Simulation summary

Compound; Space group; Case; Theory; Remark; Result
HfAuAg; -; slab cut parallel to the (110) plane, about 8 Å thick; HISS; -; work function φ 4.52 eV
PbSnTe₂(112̄0) surface; R3m; 6.6 Å film; HSE06; -; EA 3.71 eV
LiH2N; C2/c; sheet, 2 layers; optB88-vdW; -; directionally averaged hole effective mass (harmonic mean) 1.083 m_0
TaNbO5; P21/m; -; SevenNet-l3i5 (machine-learned potential); -; formation energy per atom -2.68 eV atom⁻¹
K₂Sb₂SeTe₃; P1; -; M06-HF; -; "computed width of the largest electronic gap close to EF 6.052 eV; computed energy gap between occupied and unoccupied states 6.052 eV"
Al₂PAs(100) surface; Pmn2₁; 9.8 Å film; r²SCAN; -; VBM depth below vacuum 5.87 eV
Mo5Ag; P2/m; (100) surface, 8.0 Å film; HISS; -; computed E_gap 0.00 eV
Ga₄Al₃N₇; Cm; -; r²SCAN; -; "lattice parameter a 13.68 Å; b-axis length 3.143 Å; length of lattice vector c 7.698 Å"
SrNi₄O₈; R3̄m; nitrogen on the nickel site (site 1 of 2), 25% N; PBEsol; -; "length of lattice vector c 17.43 Å; average nearest-neighbor distance at the 6-coordinate dopant site 2.122 Å; relative change in volume per atom 4.571 %"
YInSe₃; R3c; -; PBEsol; -; Debye temperature ΘD from the average sound velocity 188.0 K
Cu₂CdGeSe₃Te; Cm; sulfur on the tellurium site, 1 in 4; HSE06; doubtful: it includes the strain energy of another functional's geometry; substitution energy E_sub -0.42 eV
Ca₂Ni(100) surface; Cmcm; 8.3 Å film; r2SCAN+rVV10; -; work function φ 2.82 eV